DFT results

1. RhAl3 [Cmcm]: r2SCAN+rVV10 density of states N(E) averaged over approximately E_F ± 0.2 eV 0.339 states/eV per atom
2. LaCuSb [P63/mmc]: N12 density of states N(E) averaged over approximately E_F ± 0.2 eV 0.902 states/eV per atom